{"formula": "B₂BrI₅", "sg": "Pm", "xc": "rVV10", "volume per atom [Å^3/atom]": 36.3}
{"formula": "MgCd₃S₄", "sg": "R3m", "xc": "r²SCAN", "volume per atom [Å^3/atom]": 24.7}